Calculated properties

| compound | space group | case | method | remark | result |
|---|---|---|---|---|---|
| the aqueous conversion of [Ga(C2H3N3)(OH)(H2O)4]²⁺ (octahedral, singlet, ligand bound by 1 ring N, protonated at ring N) to [Ga(C2H3N3)(OH)(H2O)3]²⁺ (trigonal bipyramidal, singlet, ligand bound by 1 ring N, protonated at ring N) | - | balanced by liquid water; ligand, in any protonation state: 1,2,3-triazole | r²SCAN-D4/SMD//B3LYP-D4 with no outer waters | not checked against measurements | ΔG°(25 °C) 20.3 kJ mol⁻¹ |
| clean α-Al2O3(0001) slab | - | surface Al atom (bonded to H and 3 O; 0.7 Å above the adsorbate-free surface's top heavy atom) beside reacted SiH2I2 (split into SiH (on O), H (on Al) and 2 × I (on Al)), coverage 0.73 per nm² | PBEsol ΔSCF on r²SCAN+rVV10 geometries | its lab check passed, but had no case like this; its calibration, in a metal, may not carry over; other products may be lower | aluminum 2p3/2 ionisation energy referred to the adsorbate-free surface's vacuum level after calibration against a single measured line 77.66 eV |
| Ar + Sn system (two neutral atoms in free space) | - | lowest electronic state found, classical scattering by the repulsive part of the potential, by centre-of-mass energy | scalar-relativistic r²SCAN | not checked against measurements | momentum-transfer cross section at 100 eV 4.58 Å²; momentum-transfer cross section at 300 eV 2.67 Å²; momentum-transfer cross section at 1000 eV 1.38 Å²; momentum-transfer cross section at 3000 eV 0.674 Å² |
| Li + Na system (two neutral atoms in free space) | - | lowest electronic state found, spin-unrestricted | scalar-relativistic r²SCAN | - | ⟨S²⟩ at 2 Å 0.00; ⟨S²⟩ at 2.2 Å 0.00; ⟨S²⟩ at 2.4 Å 0.00 |
| hexagonal La2O3 | P-3m1 | Sr on La's site, with the pure elements as reservoirs | rev-vdW-DF2 with HSE06 band edges | not checked against measurements | midgap formation energy 1.81 eV; thermodynamically stable charge state at E_F = E_VBM + E_g/2 -1 e |
| OH-terminated amorphous SiO2 (4.1 OH nm⁻²) | - | reaction butanal → C4H8O* (in which the surface's O-Si bond parts), 1.45 nm² cell | r²SCAN+rVV10 | one patch of a glass that a learned potential made; the slab has a lower form | Bader partial charge on the reacting Si atom in the transition-state structure 3.34 e; Bader partial charge on the reacting C atom in the transition-state structure 0.89 e |
| hydrolysis of the Si-Si bond in SiH2(OH)-SiH2OH (a cluster model of silicon) in aqueous solution | - | 3 further explicit waters, in pure water, associative path | r²SCAN-D4/SMD//B3LYP-D4 | this method missed its lab check | Gibbs energy of activation at 25 °C taken as the largest increase from the reactants or any preceding minimum 104.5 kJ mol⁻¹; log10(k_Eyring/s⁻¹) per bond at 25 °C in pure water -5.5 |
| gas-phase reaction ZnH(NHtBu) → Zn + tBuNH2 | - | - | transition-state theory on PBE0-D3(BJ) | not checked against measurements | log10 of the high-pressure-limit rate constant in s⁻¹ at 200 °C -14.5; log10 of the high-pressure-limit rate constant in s⁻¹ at 300 °C -9.6; log10 of the high-pressure-limit rate constant in s⁻¹ at 400 °C -6.2 |
| IGZO (InGaZnO4) | P2/m, monoclinic | Ga-site Mn, with its cations ordered, net spin 3 μB at charge +1 and 4 μB at charge 0 | DD-r²SCAN | such values missed their lab check | relaxation energy in charge state +1, from the equilibrium geometry of charge state 0 1.16 eV; Huang–Rhys factor in charge state +1, starting from the geometry of charge state 0 32; effective phonon energy at charge +1, +1/0 configuration coordinate 32 meV; relaxation energy in charge state 0, from the equilibrium geometry of charge state +1 1.44 eV; Huang–Rhys factor in charge state 0, starting from the geometry of charge state +1 40; effective phonon energy at charge 0, +1/0 configuration coordinate 32 meV |
| otherwise hydrogen-terminated Si(001) 2x1 surface | - | reaction Si3H8(g) → SiH(SiH3)2* + H* (dissociative adsorption; SiH(SiH3)2 goes to the Ge atom and H to the Si atom) at the two atoms of one dimer (bare Si and bare Ge), 2.36 nm² cell | HSE06-D3(BJ)//r²SCAN+rVV10 | not checked against measurements | adsorption energy prior to reaction, negative for binding -0.84 eV; energy change on going from the separated reactants to the product -2.64 eV |
| CoSi2(111) (bare, Si-Co-Si termination) | - | surface Si atom (bonded to 3 Co and 3 Si, and to C of the adsorbate; level with the adsorbate-free surface's top heavy atom) beside intact adsorbed acetylacetone (enol), coverage 0.91 per nm² | r²SCAN on r²SCAN+rVV10 geometries | - | net Bader charge of the silicon atom in the ground state 0.76 e; Bader charge of Si with the core hole (hole charge included) -0.20 e |
| reaction PtF4(a) → PtF3(a) + F(a) on PtSi(011), Si termination, b < a < c axis convention | - | - | r²SCAN+rVV10//rev-vdW-DF2 | this method puts whole depositions too far uphill | ΔE_r (each adsorbed species calculated separately) -1.57 eV |
| PbTe | Fm-3m | slip by 1/2[110] on (001), between atomic planes 3.27 Å apart | r²SCAN | - | magnitude of the slip vector 4.621 Å |
| hcp ruthenium | P6_3/mmc, hexagonal | substitutional Ag dopant | r²SCAN | the same calculation in PBEsol missed its lab check | relaxation volume ΔV_rel 3.0 Å^3; slope of the defect formation energy versus biaxial strain in the (001) plane (tensile positive) -65 meV/%; dE_f/dε (uniaxial stress ∥ [100], tensile ε > 0) -24 meV/% |
| CpRh(CO)2/purge/SiH3CH3/purge sequence for thermal RhSi ALD on MnP-structured RhSi(011) with Si termination (cell axes b < a < c) | - | doses: 10 Pa for 2 s then 100 Pa for 10 s, with 5 s purges | a mean-field microkinetic model on r²SCAN+rVV10//rev-vdW-DF2 (worse than guessing on published processes) | this model missed its lab check; the model has no sink for the precursor's carbon, so any that stays limits growth; self-limited growth, with solid C favoured | net growth per cycle of rhodium at a deposition temperature of 300 °C 0.18 atoms/nm²; net growth per cycle of silicon at a deposition temperature of 300 °C 0.23 atoms/nm²; net growth per cycle of rhodium at a deposition temperature of 400 °C 3.3 atoms/nm²; net growth per cycle of silicon at a deposition temperature of 400 °C 4.4 atoms/nm² |
| gaseous acnac | - | name: the neutral radical of the 4-methylamino-3-penten-2-onato ligand | ωB97X-D3(BJ) | - | ZPE 4.083 eV |
| clean (100) surface of silicon with p(2×2) ordering of buckled dimers | - | Si atom (in C3H9Si; bonded to 3 C, and to Si of the surface) of the adsorbed product of the step SiMe3(NMe2) → SiMe3* + NMe2*, coverage 0.85 per nm² | PBEsol ΔSCF on r²SCAN+rVV10 geometries | its lab check passed, but had no case like this; the product may have lower forms | silicon 2p3/2 ionisation energy referred to the adsorbate-free surface's vacuum level after calibration against a single measured line 104.93 eV; Si 2p3/2 BE shift from the substrate signal 0.59 eV |
| gas-phase dissociation Ge(CH2tBu)Cl3⁺ → Ge(CH2tBu)Cl2⁺ + Cl | - | - | ωB97M-V//ωB97X-D3(BJ) | not checked against measurements; the ion is at best metastable | dissociation energy at 0 K 1.37 eV |
| 4H-silicon carbide | - | Si-site B, 4H polytype, hexagonal (h) Si site, charge -1, no free-carrier scattering, 1e20 defects/cm³, averaged over directions | r²SCAN + T-matrix and Boltzmann transport | this method missed its lab check on dopants that give free carriers; the defect's scattering is probably a little low | κ_L reduction at 300 K 15 %; additional thermal resistivity at 300 K 0.42 m K/kW |
| intermediate in the gas-phase exchange of ligands between TiF4 and AlI3 to give TiF3I and AlFI2 | - | singlet, with both the old and the new bonds | PW6B95-D3(BJ)//ωB97X-D3(BJ) | not checked against measurements | relative enthalpy ΔH at 298 K (isolated reactants taken as zero) -77.8 kJ mol⁻¹ |
| free-standing single layer of GaS with one S atom missing | - | - | rev-vdW-DF2 | - | equilibrium charge state at midgap 0.00 e |
| GaAs(110) slab with a single H adsorbed on every top-layer As and a single OH on every top-layer Ga | - | band of the Ga-O stretch of OH bonded to Ga (mixed with the motion of the slab's own bonds; 6 modes per cell), 1.4 nm² cell | GGA-PBEsol | not checked against measurements | IR band intensity per simulation cell (electric field along the surface normal) 93 km/mol |
| amorphous mixed oxide of indium, gallium and zinc in the atomic proportions 2:1:1 | - | O atom (bonded to 3 In and 1 Zn; 3.86 Å from the defect) at an O vacancy holding two H (charge +2; as one H on metal and a hydroxyl; the missing O was bonded to 4 In; nearest metals In at 2.0 Å, In at 2.3 Å, In at 2.4 Å, In at 2.7 Å and In at 3.6 Å) | r²SCAN | not checked against measurements; a learned potential made the glass; without the cell's charged background, about 0.2 eV higher per unit of positive charge; with the core hole its sign may differ | initial-state O 1s core-level shift (CLS) from the mean O binding energy in the defect-free film 0.52 eV; change in the atom's initial-state O 1s binding energy on introducing the defect 0.01 eV |
| elementary step CH3I* + * → CH3* + I* on C54-TiSi2(111) with Si termination | - | - | harmonic transition-state theory on rev-vdW-DF2 | this method missed its lab check on barriers | log10 of the rate constant of the forward reaction in s⁻¹ at 200 °C 5.2; log10 of the rate constant of the forward reaction in s⁻¹ at 300 °C 6.5; log10 of the rate constant of the forward reaction in s⁻¹ at 400 °C 7.4; common logarithm of the rate constant of the back reaction in s⁻¹ per site, at 300 °C and unit coverages -3.0; log10 of the reaction probability per gas-surface collision at 300 °C -4.1 |
| polar orthorhombic (Pca21) Hf0.5Zr0.5O2 with Sr on 6.25% of the cation sites and compensating vacancies on 3.12% of the O sites | - | stress-free, one quasi-random Hf15Zr15Sr2O62 cell, uniform polarization reversal with the polar and spacer layers swapping roles | r²SCAN+rVV10 | - | volume per cation site (TS) 34.18 Å^3; calculated bandgap energy (at the transition state) 4.2 eV |
| reaction Cu(hfac)2(g) + 4 AlH3(N(CH3)3)(g) → CuAl2(s) + 2 AlH2(hfac)(g) + 4 N(CH3)3(g) + 4 H2(g) | - | hfac: hexafluoroacetylacetonate | optB88-vdW//rev-vdW-DF2 | this method missed its lab check, putting depositions too far uphill | electronic energy change of the reaction, ΔE -2.91 eV; ΔG at 200 °C with each gas at 1 bar -6.24 eV; ΔG at 300 °C with each gas at 1 bar -6.87 eV; ΔG at 400 °C with each gas at 1 bar -7.51 eV |
| wurtzite AlN | P63mc | Ni on Al's site, in its lowest form at each charge | HSE | not checked against measurements | minimum eigenvalue of the elastic dipole tensor P(q = -2), electron chemical potential at the VBM (positive for a defect that expands the host) -4.2 eV; middle eigenvalue of the elastic dipole tensor, charge state -2, E_F at the valence band maximum (positive for lattice expansion) 15.1 eV; elastic dipole tensor, max. principal value (q = -2, E_F at VBM, > 0 for expansion) 15.1 eV |
| the gas-phase dissociative electron attachment e⁻ + TeHI → TeH⁻ + I | - | - | ωB97M-V//ωB97X-D3(BJ) | not checked against measurements | 0 K thermochemical threshold energy -0.52 eV |
| Sn-alloyed CaTiO3 perovskite with 4 Sn on the Ti sublattice per 8 formula units | - | one quasi-random cell, stress-free, space group P1, pseudocubic axes a ≤ b ≤ c | r²SCAN+rVV10 | not checked against measurements | unit cell parameter a 3.866 Å; unit-cell edge length b 3.889 Å; unit-cell edge length c 3.890 Å; V_cell/Z 58.45 Å^3; mean angle subtended at a shared anion by adjacent octahedral cations 149.8 °; largest departure of a unit-cell angle from 90° 1.5 ° |
| pristine tungsten (110) substrate | - | O atom (bonded to 3 W of the surface) of the adsorbed product of the step MoO2Cl2 → MoOCl2* + O*, coverage 0.88 per nm² | r²SCAN+rVV10 | the product may have lower forms | distance from O to the nearest surface W atom 2.01 Å; maximum O–W bond distance to the substrate 2.10 Å; z − z(top heavy atom of the adsorbate-free surface) 1.2 Å |
| F-for-O substitution in amorphous In-Ga oxide with 2 In to every 1 Ga | - | at an O site originally bonded to Ga at 1.87 Å, Ga at 1.89 Å, In at 2.41 Å, In at 2.47 Å | DD-PBE0 | a learned potential made the glass; not checked against measurements; one site in one model | (+1/-1) thermodynamic transition level below the conduction band edge -0.12 eV |
| hydroxylated monoclinic ZrO2(-111), with 2.3 terminal OH, 2.3 bridging OH and 2.3 H2O per nm² | - | reaction O-H* + SiMe3(NMe2) → O-SiMe3* + HNMe2 (first ligand exchange), 1.33 nm² cell | rev-vdW-DF2//r²SCAN+rVV10 | not checked against measurements | adsorption energy prior to reaction (negative values indicate binding) -0.70 eV; E(separated products) − E(separated reactants) -0.60 eV; energy of the separated products relative to the separated reactants for the best site identified -0.78 eV; ΔE (separated reactants → adsorbed products, before desorption) -1.13 eV; desorption energy of the gaseous byproduct 0.53 eV |